Task: estimate the r2SCAN with HSE06 band edges result for a substitutional vanadium impurity at the carbon site in 3C-carborundum in No. 216 (dopant-favourable growth limit, (Δμ_V, Δμ_C) = (-1.01, -0.4) eV with respect to the elements) (remark: an unsure finite-size correction; not checked against measurements).
Answer: formation energy (charge +4, Fermi level at VBM) 4.06 eV

Task: estimate the r2SCAN+rVV10 with HSE06 band edges result for a substitutional silver impurity at the cadmium site in CdTe (cadmium(II) telluride) (dopant-favourable growth limit, (Δμ_Ag, Δμ_Cd) = (-0.12, -1.03) eV with respect to the elements) (remark: not checked against measurements).
Answer: formation energy (charge 0, Fermi level at VBM) 0.94 eV, formation energy (charge -1, Fermi level at VBM) 1.12 eV and defect formation energy at mid-gap 0.33 eV

Task: estimate the r2SCAN+rVV10 with HSE06 band edges result for a nitrogen interstitial in 2H-molybdenum(IV) telluride (at the chemical-potential limit giving the lowest formation energy, Δμ(N) = -1.03 eV (elemental reference)) (remark: a lower state may be missing; not checked against measurements).
Answer: formation energy (charge +2, Fermi level at VBM) 2.62 eV, formation energy (charge +1, Fermi level at VBM) 2.50 eV, formation energy (charge 0, Fermi level at VBM) 2.99 eV and defect formation energy at mid-gap 2.99 eV

Q: What does r2SCAN with HSE06 band edges give for a ruthenium interstitial in cubic scandium sesquioxide (at the chemical-potential limit giving the lowest formation energy, Δμ(Ru) = 0 eV (elemental reference)) (remark: a lower state may be missing; an unsure finite-size correction; not checked against measurements)?
A: The formation energy (charge +3, Fermi level at VBM) is -3.67 eV.

Task: estimate the r2SCAN with HSE06 band edges result for a substitutional platinum impurity at the lanthanum site in cubic lanthanum sesquioxide in No. 206 (Wyckoff position 24d, 6-fold coordinated by O, mean distance 2.45 Å, chemical potentials at the lowest formation energy: Δμ(Pt) = -0.49 eV, Δμ(La) = -7.53 eV (referenced to the elements)) (remark: not checked against measurements).
Answer: formation energy (charge -2, Fermi level at VBM) 7.61 eV, formation energy (charge -3, Fermi level at VBM) 10.40 eV and defect formation energy at mid-gap 2.09 eV

Task: estimate the r2SCAN with HSE06 band edges result for a platinum interstitial in cubic ordered ZnSe0.25S0.75 in No. 215 (ordered alloy, at the chemical-potential limit that minimizes the defect formation energy, μ_Pt = -0.2 eV referenced to the element) (remark: a lower state may be missing; an unsure finite-size correction; not checked against measurements).
Answer: formation energy (charge +3, Fermi level at VBM) 1.69 eV

Task: estimate the r2SCAN+rVV10 with HSE06 band edges + a hydrogenic model with r2SCAN's band mass result for interstitial Li in 2H-MoSe2 in P63/mmc (in the growth that favours it most, with chemical potentials relative to the elements of -1.62 eV for Li) (remark: a lower state may be missing; not checked against measurements).
Answer: formation energy (charge 0, Fermi level at VBM) 1.36 eV

Task: estimate the HSE06 result for a silicon interstitial in cubic ordered Mg0.75Cd0.25Te in No. 215 (ordered compound, μ_i set to the pure elements) (remark: a lower state may be missing; not checked against measurements).
Answer: formation energy (charge -2, Fermi level at VBM) 8.56 eV

Task: estimate the r2SCAN with HSE06 band edges + a hydrogenic model with r2SCAN's band mass result for a substitutional carbon impurity at the arsenic site in cubic ordered Ga0.875Al0.125As in No. 216 (ordered alloy, 16e Wyckoff site, Al1Ga3 coordination, average bond length 2.45 Å, defect-favouring growth limit, μ_C = 0 eV and μ_As = -0.86 eV referenced to the pure elements) (remark: not checked against measurements).
Answer: formation energy (charge 0, Fermi level at VBM) 2.08 eV

Task: estimate the r2SCAN with HSE06 band edges result for a substitutional antimony impurity at the aluminum site in magnesium aluminium oxide spinel (dopant-favourable growth limit, (Δμ_Sb, Δμ_Al) = (-0.42, -5.13) eV with respect to the elements) (remark: an unsure finite-size correction; not checked against measurements).
Answer: formation energy (charge +2, Fermi level at VBM) -4.79 eV, formation energy (charge -3, Fermi level at VBM) 22.78 eV, formation energy (charge -4, Fermi level at VBM) 29.81 eV and defect formation energy at mid-gap 2.40 eV

Task: estimate the r2SCAN with HSE06 band edges result for Co on Al's site in Ga3AlP4 in P-43m (an ordered alloy, in the growth that favours it most, with chemical potentials relative to the elements of -0.38 eV for Co and -0.83 eV for Al) (remark: an unsure finite-size correction; not checked against measurements).
Answer: formation energy (charge -3, Fermi level at VBM) 7.43 eV

Q: What does r2SCAN with HSE06 band edges give for a substitutional gadolinium impurity at the strontium site in orthorhombic strontium bismuth tantalum oxide in No. 36 (dopant-favourable growth limit, (Δμ_Gd, Δμ_Sr) = (-6.62, -5.08) eV with respect to the elements) (remark: the guest's 4f shell is frozen; not checked against measurements)?
A: The formation energy (charge +1, Fermi level at VBM) is -2.46 eV and the defect formation energy at mid-gap is -0.57 eV.

Task: estimate the HSE06 result for a substitutional nickel impurity at the silicon site in zircon (ZrSiO4) (chemical potentials referenced to the elemental phases) (remark: a hybrid suits this metal reservoir poorly; not checked against measurements).
Answer: formation energy (charge -3, Fermi level at VBM) 19.68 eV

Q: What does r2SCAN with HSE06 band edges give for a substitutional titanium impurity at the indium site in cubic ordered In0.25Al0.75As in No. 215 (ordered alloy, under the most favorable growth conditions for the defect, Δμ_Ti = -1.36 eV and Δμ_In = 0 eV relative to the elemental phases) (remark: not checked against measurements)?
A: The formation energy (charge +1, Fermi level at VBM) is 0.74 eV, the formation energy (charge 0, Fermi level at VBM) is 1.66 eV, the formation energy (charge -1, Fermi level at VBM) is 3.32 eV and the defect formation energy at mid-gap is 1.66 eV.

Task: estimate the r2SCAN with HSE06 band edges + a polaron self-interaction correction result for Ba on Mg's site in MgZn7Se8 in F-43m (an ordered alloy, in the growth that favours it most, with chemical potentials relative to the elements of -4.69 eV for Ba and -2.86 eV for Mg) (remark: not converged with the cell's size; not checked against measurements).
Answer: formation energy (charge +1, Fermi level at VBM) 2.06 eV

Q: What does r2SCAN with HSE06 band edges give for interstitial Pt in zinc-blende GaP in F-43m (in the growth that favours it most, with chemical potentials relative to the elements of -1.09 eV for Pt) (remark: a lower state may be missing; not checked against measurements)?
A: The formation energy (charge +2, Fermi level at VBM) is 2.51 eV, the formation energy (charge +1, Fermi level at VBM) is 2.65 eV, the formation energy (charge 0, Fermi level at VBM) is 3.10 eV and the defect formation energy at mid-gap is 3.10 eV.

Task: estimate the r2SCAN with HSE06 band edges result for a substitutional vanadium impurity at the carbon site in orthorhombic Si2CN4 (silicon carbodiimide nitride) in No. 41 (μ_V = -2.71 eV and μ_C = 0 eV, referenced to the elements) (remark: the host itself is unstable; the chemical potentials are unsure; not converged with the cell's size; an unsure finite-size correction; not checked against measurements).
Answer: formation energy (charge -3, Fermi level at VBM) 16.86 eV, formation energy (charge -4, Fermi level at VBM) 22.84 eV and formation energy (charge -5, Fermi level at VBM) 29.00 eV

Task: estimate the r2SCAN with HSE06 band edges result for a substitutional gold impurity at the aluminum site in luzonite Ga0.75Al0.25As in No. 215 (ordered alloy, under the most favorable growth conditions for the defect, Δμ_Au = 0 eV and Δμ_Al = -1.17 eV relative to the elemental phases) (remark: not converged with the cell's size; a lower state may be missing; not checked against measurements).
Answer: formation energy (charge 0, Fermi level at VBM) 1.74 eV

Q: What does r2SCAN with HSE06 band edges give for interstitial Si in Al8SbAs7 in F-43m (an ordered alloy, in the growth that favours it most, with chemical potentials relative to the elements of 0 eV for Si) (remark: a lower state may be missing; not checked against measurements)?
A: The formation energy (charge +2, Fermi level at VBM) is 1.85 eV, the formation energy (charge +1, Fermi level at VBM) is 2.95 eV, the formation energy (charge 0, Fermi level at VBM) is 4.14 eV, the formation energy (charge -1, Fermi level at VBM) is 5.84 eV, the formation energy (charge -2, Fermi level at VBM) is 7.66 eV and the defect formation energy at mid-gap is 3.50 eV.

Q: What does r2SCAN+rVV10 with HSE06 band edges + a hydrogenic model with r2SCAN's band mass give for a sodium interstitial in tetragonal ordered Ga0.5Al0.5Sb in No. 115 (ordered alloy, at the chemical-potential limit that minimizes the defect formation energy, μ_Na = -0.78 eV referenced to the element) (remark: a lower state may be missing; not checked against measurements)?
A: The formation energy (charge 0, Fermi level at VBM) is 1.31 eV.

Q: What does r2SCAN with HSE06 band edges + a hydrogenic model with r2SCAN's band mass give for a substitutional magnesium impurity at the indium site in cubic ordered In0.25Al0.75P in No. 215 (ordered alloy, under the most favorable growth conditions for the defect, Δμ_Mg = -1.25 eV and Δμ_In = -0.57 eV relative to the elemental phases) (remark: not checked against measurements)?
A: The formation energy (charge 0, Fermi level at VBM) is 1.61 eV.

Task: estimate the r2SCAN with HSE06 band edges result for a substitutional copper impurity at the dysprosium site in C-type dysprosium sesquioxide (Wyckoff 8a site with 6 O neighbours, mean distance 2.28 Å, under the most favourable growth conditions, Δμ_Cu = -0.51 eV and Δμ_Dy = -7.83 eV relative to the elemental phases) (remark: an unsure finite-size correction; the guest's 4f shell is frozen; not checked against measurements).
Answer: formation energy (charge -4, Fermi level at VBM) 19.41 eV

Task: estimate the r2SCAN with HSE06 band edges result for a manganese interstitial in C-type yttrium sesquioxide (at the chemical-potential limit giving the lowest formation energy, Δμ(Mn) = 0 eV (elemental reference)) (remark: a lower state may be missing; not converged with the cell's size; the defect may not keep this charge in a larger cell; not checked against measurements).
Answer: formation energy (charge -3, Fermi level at VBM) 20.93 eV

Q: What does r2SCAN+rVV10 with HSE06 band edges give for a substitutional selenium impurity at the oxygen site in α-molybdic anhydride (4c site, 1 Mo neighbors, mean distance 1.67 Å, chemical potentials giving the lowest formation energy: Δμ(Se) = 0 eV, Δμ(O) = -1.59 eV (elemental references)) (remark: not checked against measurements)?
A: The formation energy (charge +4, Fermi level at VBM) is -5.59 eV, the formation energy (charge +3, Fermi level at VBM) is -3.92 eV, the formation energy (charge +2, Fermi level at VBM) is -2.33 eV, the formation energy (charge +1, Fermi level at VBM) is -0.19 eV and the defect formation energy at mid-gap is 0.91 eV.

Task: estimate the HSE06 result for a substitutional silicon impurity at the selenium site in cubic ordered Mg0.25Zn0.75Se in No. 215 (ordered compound, μ_i set to the pure elements) (remark: not checked against measurements).
Answer: formation energy (charge -2, Fermi level at VBM) 8.64 eV

Task: estimate the r2SCAN with HSE06 band edges result for a potassium interstitial in tetragonal lead(II) titanate in No. 99 (at the chemical-potential limit giving the lowest formation energy, Δμ(K) = -1.68 eV (elemental reference)) (remark: a lower state may be missing; not checked against measurements).
Answer: formation energy (charge +1, Fermi level at VBM) 2.62 eV and defect formation energy at mid-gap 4.15 eV

Task: estimate the r2SCAN+rVV10 with HSE06 band edges result for Ag on Al's site in Al4Sb3As in P-43m (an ordered alloy, in the growth that favours it most, with chemical potentials relative to the elements of 0 eV for Ag and -0.48 eV for Al) (remark: not converged with the cell's size; not checked against measurements).
Answer: formation energy (charge +1, Fermi level at VBM) 1.75 eV

Task: estimate the r2SCAN+rVV10 with HSE06 band edges result for a substitutional gallium impurity at the aluminum site in tetragonal ordered AlSb0.5As0.5 in No. 115 (ordered alloy, under the most favorable growth conditions for the defect, Δμ_Ga = -0.41 eV and Δμ_Al = -0.48 eV relative to the elemental phases) (remark: not checked against measurements).
Answer: formation energy (charge 0, Fermi level at VBM) 0.16 eV and defect formation energy at mid-gap 0.16 eV

Task: estimate the r2SCAN with HSE06 band edges result for a substitutional rhenium impurity at the zinc site in inverse spinel dizinc stannate in No. 91 (Wyckoff 4a site with 6 O neighbours, mean distance 2.13 Å, under the most favourable growth conditions, Δμ_Re = 0 eV and Δμ_Zn = -0.82 eV relative to the elemental phases) (remark: the defect may not keep this charge in a larger cell; an unsure finite-size correction; not checked against measurements).
Answer: formation energy (charge +5, Fermi level at VBM) -5.55 eV

Q: What does HSE06 give for a substitutional platinum impurity at the germanium site in alpha-quartz germanium(IV) oxide in No. 152 (chemical potentials referenced to the elemental phases) (remark: a hybrid suits this metal reservoir poorly; not checked against measurements)?
A: The formation energy (charge -1, Fermi level at VBM) is 10.68 eV and the formation energy (charge -2, Fermi level at VBM) is 15.70 eV.

Task: estimate the r2SCAN with HSE06 band edges result for a silicon interstitial in cubic ordered Ga0.25Al0.75P in No. 215 (ordered alloy, at the chemical-potential limit that minimizes the defect formation energy, μ_Si = 0 eV referenced to the element) (remark: a lower state may be missing; the guest may have taken a host atom's site; an unsure finite-size correction; not checked against measurements).
Answer: formation energy (charge +4, Fermi level at VBM) 0.46 eV

Q: What does r2SCAN with HSE06 band edges give for interstitial Ag in rutile MgF2 in P42/mnm (in the growth that favours it most, with chemical potentials relative to the elements of 0 eV for Ag) (remark: a lower state may be missing; an unsure finite-size correction; the guest may have taken a host atom's site; not checked against measurements)?
A: The formation energy (charge +2, Fermi level at VBM) is -2.99 eV.